First-principles data

HSE predicts that monoclinic ordered AlP₀.₅As₀.₅ in C2, no. 5 has a calculated E_gap of 2.12 eV. GGA-PBEsol gives tetragonal ordered Mg₀.₂Hg₀.₈S in I-4m2, no. 119 (remark: doubtful: the gap is so narrow that the bands may be crossed or inverted) a calculated E_gap of 0.03 eV.